[MACE-MPA-0 (machine-learned potential)] Pt2SnBi in P-6m2, neutral N interstitial, 32-atom cell, from the pure elements: formation enthalpy = 2.73 eV
[r2SCAN+SOC] tetragonal La2Pd4AuAl3 in P-4m2, neutral antisite gold on the aluminum sublattice (5-fold site), 40-atom cell, from the pure elements: formation enthalpy = 0.13 eV
[DFT-PBEsol] Nb2W3Mo2 in R-3m, neutral W-on-Nb antisite, 28-atom cell, from the pure elements: formation enthalpy = 0.25 eV
[DFT-r2SCAN] trigonal TiTa3Co7Cu in P3m1, neutral antisite cobalt on the tantalum sublattice (next to 12 Co, 3 Ta and 1 Ti), 36-atom cell, from the pure elements (remark: doubtful): formation enthalpy = 0.00 eV